Computed values

MnFeNi14 (space group P4/mmm) by r²SCAN => cell volume per atom 10.8 Å^3/atom